Simulation summary

crystal  case  method  remark  impurity segregation energy measured from its most stable position in bulk CuAl2 (negative if trapped) [eV]
interstitial O at the asymmetric 31° grain boundary (-5 -3 4)/(-3 2 1) in θ-CuAl2  site ranked 29 of 88 from the most stable by a learned potential, 0.91 solute atoms per nm²  r2SCAN  not checked against measurements  0.81